Computed values

Within HSE06 on r²SCAN geometries, an O atom (bonded to 4 In; 3.56 Å from the defect) at an O vacancy holding one H (charge +1; as H on metal; the missing O was bonded to 3 In and 1 Ga; nearest metals In at 2.0 Å, In at 2.4 Å, Ga at 2.5 Å, In at 2.6 Å and In at 2.8 Å) in non-crystalline In-Ga oxide of metal composition In:Ga = 3:1 (remark: such values missed their lab check; a learned potential made the glass; includes a lasting rearrangement of the glass; the sign means little, as η is near 1) is found to have a quadrupole coupling C_Q of ¹⁷O of 2.08 MHz.

An O atom (bonded to 1 In and 2 Ga at 1.86 to 2.32 Å) in non-crystalline In-Ga oxide of metal composition In:Ga = 1:2 (pristine, quenched model 6) was studied in LAK on r²SCAN geometries (remark: such values missed their lab check; a learned potential made the glass), where its quadrupole coupling C_Q of ¹⁷O equals -4.41 MHz.

Within DFT-r2SCAN, an O atom (bonded to 1 Ga and 2 Zn; 3.36 Å from the defect) at an O vacancy holding one H (charge +1; as H on metal; the missing O was bonded to 3 Ga; nearest metals Ga at 1.8 Å, Ga at 1.9 Å, Ga at 2.5 Å, Zn at 3.4 Å and Zn at 3.6 Å) in amorphous Ga-Zn oxide (Ga:Zn = 1:2) (remark: such values missed their lab check; a learned potential made the glass; includes a lasting rearrangement of the glass) is found to have a quadrupole coupling C_Q of ¹⁷O of 4.95 MHz and a field-gradient asymmetry η of 0.28.

An O atom (bonded to 3 Ga; 3.54 Å from the defect) at an O vacancy (charge 0; the missing O was bonded to 3 Ga; nearest metals Ga at 1.6 Å, Ga at 1.7 Å, Ga at 1.8 Å, Ga at 3.2 Å and Ga at 3.4 Å) in amorphous Ga₂O₃ was studied in HSE06 on r²SCAN geometries (remark: such values missed their lab check; a learned potential made the glass), where its quadrupole coupling C_Q of ¹⁷O equals 5.93 MHz.

Within HSE06 on r²SCAN geometries, an O atom (bonded to 3 Ga and 1 Zn; 3.75 Å from the defect) at an O vacancy (charge 0; the missing O was bonded to 3 Ga; nearest metals Ga at 1.5 Å, Ga at 1.5 Å, Ga at 2.4 Å, Ga at 2.9 Å and Ga at 3.3 Å) in amorphous Ga-Zn oxide (Ga:Zn = 5:1) (remark: such values missed their lab check; a learned potential made the glass) is found to have a quadrupole coupling C_Q of ¹⁷O of 3.07 MHz.

Within LAK on r²SCAN geometries, an O atom (bonded to 2 In and 1 Ga; 3.70 Å from the defect) at interstitial H (charge -1; as H on metal; nearest metals Zn at 1.6 Å, Ga at 1.8 Å, Ga at 2.6 Å, Ga at 3.2 Å and In at 3.2 Å) in amorphous 1:2:1 indium-gallium-zinc oxide (remark: such values missed their lab check; a learned potential made the glass; usually not the lowest form at this charge; includes a lasting rearrangement of the glass) is found to have a quadrupole coupling C_Q of ¹⁷O of 4.77 MHz.

Within DFT-r2SCAN, an O atom (bonded to 2 In and 2 Ga; 3.83 Å from the defect) at an O vacancy holding two H (charge +2; as one H on metal and a hydroxyl; the missing O was bonded to 2 In and 1 Ga; nearest metals Ga at 1.7 Å, In at 2.3 Å, In at 2.9 Å, In at 3.3 Å and Zn at 3.4 Å) in amorphous In-Ga-Zn oxide (In:Ga:Zn = 3:1:1) (remark: such values missed their lab check; a learned potential made the glass; includes a lasting rearrangement of the glass) is found to have a quadrupole coupling C_Q of ¹⁷O of 3.03 MHz and a field-gradient asymmetry η of 0.62.

Within LAK on r²SCAN geometries, an O atom (bonded to 2 In and 1 Ga at 1.86 to 2.06 Å) in non-crystalline In-Ga oxide of metal composition In:Ga = 2:1 (pristine, quenched model 3) (remark: such values missed their lab check; a learned potential made the glass) is found to have a quadrupole coupling C_Q of ¹⁷O of 4.48 MHz.

An O atom (bonded to 2 In and 2 Zn at 1.99 to 2.27 Å) in amorphous 5:1:6 indium-gallium-zinc oxide (pristine, quenched model 7) was studied in LAK on r²SCAN geometries (remark: such values missed their lab check; a learned potential made the glass), where its quadrupole coupling C_Q of ¹⁷O equals -2.96 MHz.

An O atom (bonded to 2 In and 2 Ga; to 2 In, 1 Ga and 1 Zn without the defect; 3.94 Å from the defect) at an O vacancy with one H 3.0 Å away (charge -1; as H on metal; the missing O was bonded to 1 In, 1 Ga and 1 Zn; the metals nearest to the vacant site are Zn at 1.6 Å, In at 2.0 Å, Ga at 2.5 Å, Zn at 3.1 Å and Zn at 3.5 Å) in InGaZnO₄ (amorphous, quench rate = 270 K/ps) was studied in DFT-r2SCAN (remark: such values missed their lab check; a learned potential made the glass; it may ionize in a larger cell; metals trap two of the electrons, and in HSE06 such forms are almost never as stable as charge +1; includes a lasting rearrangement of the glass), where its quadrupole coupling C_Q of ¹⁷O equals 1.30 MHz and its field-gradient asymmetry η equals 0.88.

An O atom (bonded to 2 In and 1 Ga; 3.09 Å from the defect) at an O vacancy (charge 0; the missing O was bonded to 3 In and 1 Ga; nearest metals Ga at 1.6 Å, In at 2.1 Å, In at 2.6 Å, In at 2.6 Å and Ga at 3.6 Å) in non-crystalline In-Ga oxide of metal composition In:Ga = 1:1 was studied in HSE06 on r²SCAN geometries (remark: such values missed their lab check; a learned potential made the glass), where its quadrupole coupling C_Q of ¹⁷O equals 5.42 MHz.

An O atom (bonded to 3 Ga; 3.39 Å from the defect) at interstitial H (charge -1; as H on metal; nearest metals In at 1.7 Å, In at 3.0 Å, Ga at 3.1 Å, Ga at 3.3 Å and Ga at 3.6 Å) in amorphous 2:3:1 indium-gallium-zinc oxide was studied in DFT-r2SCAN (remark: such values missed their lab check; a learned potential made the glass; usually not the lowest form at this charge), where its quadrupole coupling C_Q of ¹⁷O equals 5.09 MHz and its field-gradient asymmetry η equals 0.36.